First-principles data

[RPA, on RPBE's structures] GaPd2La(100) slab in Pnma: CO adsorption energy E_ads calculated within the random-phase approximation (RPA) = -0.90 eV
[r2SCAN+U] VPtO4 in I41md: highest magnetic moment on any atom = 0.88 Bohr magnetons, Js = 0.00 T, energy by which FM order is favored over the best competing order = -4 meV per magnetic atom
[r²SCAN] Tl3Pu2(107) slab in I4/mmm: specific surface energy = 0.68 J/m^2
[HSE] GaAsSe in Pnma: theoretical energy gap = 1.70 eV
[r²SCAN] Ni2KGe2 in I4/mmm: average volume per atom = 20.2 A^3/atom
[r²SCAN] Ga2Ra2O5 in Pbca: average volume per atom = 16.9 A^3/atom
[r²SCAN] AlHf4C2(023) slab in Cmcm: specific surface energy = 2.12 J/m^2
[r²SCAN] PdV20Si4C7(102) slab in Cmm2: specific surface energy = 2.60 J/m^2
[HSE] Ag4Sb2O5 in Pnna: theoretical energy gap = 2.91 eV
[r²SCAN] In3AsO7 in C2221: total magnetic moment per atom = 0.00 μB per atom
[HSE06+D3] BiYSe3 in Pnma: theoretical energy gap = 1.64 eV
[r²SCAN] Ga3Ir2La in Cmcm: elastic shear modulus = 49 GPa, Young's modulus E = 131 GPa
[r²SCAN] GaY7Lu8O24 in P-3m1: ΔHf = -3.63 eV per atom
[r²SCAN] MnPt in P4/mmm: ΔHf = -0.76 eV per atom
[r²SCAN] Co3FeZr2 in R-3m: average volume per atom = 14.3 A^3/atom
[r²SCAN] In4GeS3(101) slab in I4/mmm: specific surface energy = 0.46 J/m^2